Calculated properties

* BaCu2O2 (space group I41/amd), +1% uniaxial strain along [100]: GLLB-SC calculated direct band gap 3.501 eV
* Mn4 Nb1 W1 (space group No. 164): vdW-DF3-opt1 (remark: doubtful: the average over energy may be far from the value at the Fermi level itself, and can even change the other way) DOS within ~0.4 eV of EF 1.387 states/eV per atom
* U4Te3O4 (space group I4/mmm), +4.5% uniaxial strain along [001], other dimensions held: r²SCAN magnetic moment per atom 0.91 μ_B/atom
* As2 Cd1 La1 Li1 (space group No. 156): HSE calculated direct band gap 1.584 eV, hole eff. mass (directional harmonic avg.) 0.224 m₀
* Cr2 Nb1 O8 V1 (space group No. 47): PET-OMat-S (machine-learned potential) GH 80.92 GPa, Young's modulus (Voigt–Reuss–Hill average) 213.6 GPa, ν_VRH 0.320, vL (polycrystal) 7.989 km/s, polycrystalline transverse sound velocity 4.112 km/s, Debye temperature ΘD from the average sound velocity 618.9 K
* Al2 Ca1 Cd2 Mg1 (space group No. 164): SevenNet-0 (machine-learned potential) formation energy per atom -0.17 eV/atom
* layered lithium nickel oxide, 8 GPa: GGA-PBEsol DOS within ~0.2 eV of EF 0.602 states/eV per atom, average Fermi velocity 1.691 10⁵ m/s, spin polarization around the Fermi energy 99.91 %, maximum atom-resolved spin moment 0.731 μ_B
* Ge2 H7 N3 O2 (space group No. 2): LDA (remark: doubtful) hole eff. mass (directional harmonic avg.) 2.802 m₀
* iridium monosilicide (IrSi) (space group No. 221): WC (remark: doubtful: the cell is unstable against strain in DFT) c11 116.6 GPa, c12 336.5 GPa, c44 91.29 GPa
* Al4 Co3 (space group No. 139): r2SCAN+SOC DOS within ~0.2 eV of EF 0.283 states/eV per atom, maximum atom-resolved spin moment 1.521 μ_B, highest atom-resolved orbital moment mL in absolute value 0.050 μ_B
* Nb1 Si6 V2 (space group No. 21): PET-OMat-S (machine-learned potential) GH 126.5 GPa, Young's modulus (Voigt–Reuss–Hill average) 304.7 GPa, ν_VRH 0.204, vL (polycrystal) 8.291 km/s, polycrystalline transverse sound velocity 5.053 km/s, Debye temperature ΘD from the average sound velocity 697.3 K
* Ca1 Cl4 Pd1 (space group No. 140): AM05 CBM effective mass 0.66 m₀